Simulation summary

* clean Si(001)-2×1, with its top layer of Ge, neutral S atom on Si's site, 2.36 nm² cell: r2SCAN+rVV10 mean length of the S atom's bonds to the host (in the second atomic layer) 2.43 Å, mean length of the S atom's bonds to the host (in the third atomic layer (between the dimer rows)) 2.47 Å, mean length of the S atom's bonds to the host (in the third atomic layer (under a dimer row)) 2.38 Å, mean length of the S atom's bonds to the host (in the fourth atomic layer (between the dimer rows)) 2.46 Å, mean length of the S atom's bonds to the host (in the ninth atomic layer) 2.45 Å
* H-covered Ge(001)-2×1, neutral S atom on Ge's site, 1.28 nm² cell: r2SCAN+rVV10 mean length of the S atom's bonds to the host (in the second atomic layer) 2.36 Å, mean length of the S atom's bonds to the host (in the fourth atomic layer (between the dimer rows)) 2.40 Å, mean length of the S atom's bonds to the host (in the fourth atomic layer (under a dimer row)) 2.49 Å, mean length of the S atom's bonds to the host (in the sixth atomic layer) 2.53 Å, mean length of the S atom's bonds to the host (in the ninth atomic layer) 2.53 Å, mean length of the S atom's bonds to the host (in the top atomic layer, without that site's H) 2.41 Å